{"formula": "Ga-Zn-O in the amorphous phase (Ga:Zn at. ratio 1:2)", "case": "Zn atom (bonded to 4 O at 1.94 to 2.05 Å), quenched sample no. 6, free of defects", "xc": "LAK on r2SCAN geometries", "remark": "such values missed their lab check; a learned potential made the glass", "QCC C_Q for Zn-67 [MHz]": 20.6}
{"formula": "Ga-Zn-O in the amorphous phase (Ga:Zn at. ratio 1:1)", "case": "Zn atom (bonded to 4 O at 1.90 to 2.01 Å), quenched sample no. 3, free of defects", "xc": "LAK on r2SCAN geometries", "remark": "such values missed their lab check; a learned potential made the glass", "QCC C_Q for Zn-67 [MHz]": 18.5}
{"formula": "amorphous Ga-Zn oxide (Ga:Zn = 1:5)", "case": "Zn atom (bonded to 4 O; 3.62 Å from the defect) at interstitial H (charge -1; as a hydroxyl; nearest metals Zn at 2.3 Å, Zn at 2.4 Å, Zn at 2.6 Å, Ga at 2.6 Å and Zn at 2.6 Å)", "xc": "LAK on r2SCAN geometries", "remark": "such values missed their lab check; a learned potential made the glass; metals trap two of the electrons, and in HSE06 such forms are almost never as stable as charge +1; includes a lasting rearrangement of the glass", "QCC C_Q for Zn-67 [MHz]": 23.0}
{"formula": "amorphous In-Zn oxide (In:Zn = 1:2)", "case": "Zn atom (bonded to 4 O at 1.90 to 2.15 Å), defect-free, quenched sample 5", "xc": "r2SCAN with semicore states", "remark": "such values missed their lab check; a learned potential made the glass", "QCC C_Q for Zn-67 [MHz]": 31.0}